We ran DFT-r2SCAN on KTcF8 (P4/nmm) and found that its dNN(Tc–F) is 1.89 Å and its dNN(K–F) is 2.86 Å. When ZrZnInGa (Pmmm) is calculated with DFT-r2SCAN, the dNN(Zn–In) is 2.92 Å and the dNN(Zr–Ga) is 2.92 Å. When GdNpO4 (P4/mmm) is calculated with DFT-r2SCAN, the dNN(Np–O) is 2.27 Å and the dNN(Gd–O) is 2.37 Å. When Cr4Ni15Ga (P4/mmm) is calculated with DFT-r2SCAN, the nearest-neighbour Ni–Ni distance is 2.48 Å, the dNN(Cr–Ni) is 2.49 Å and the dNN(Ni–Ga) is 2.49 Å.